Calculated properties

hybrid DFT (HSE06) run on HfZrO4 in Pc, Sc on Hf's site, polar orthorhombic phase, Hf and Zr in alternate (001) planes, charge +1, spin 1, about C1 symmetry, nucleus: Hf with 7 O at 2.02 to 2.25 Å, 2.25 Å from the atom with the most spin (remark: a lower, rearranged state exists; the isotropic part lacks core polarization) finished: principal ¹⁷⁷Hf hyperfine value (smallest in size) = -6.95 MHz, principal ¹⁷⁷Hf hyperfine value (middle in size) = -7.68 MHz, principal ¹⁷⁷Hf hyperfine value (largest in size) = -8.35 MHz
hybrid DFT (HSE06) run on ferroelectric orthorhombic hafnium dioxide, W-on-Hf substitution, charge 0, spin 1, about C1 symmetry, nucleus: Hf with 7 O at 2.04 to 2.24 Å, 3.43 Å from the atom with the most spin (remark: hardly checked against measurements for such a metal; the electron may be partly the host's own; the isotropic part lacks core polarization) finished: principal ¹⁷⁷Hf hyperfine value (smallest in size) = 10.0 MHz, principal ¹⁷⁷Hf hyperfine value (middle in size) = 10.5 MHz, principal ¹⁷⁷Hf hyperfine value (largest in size) = 11.1 MHz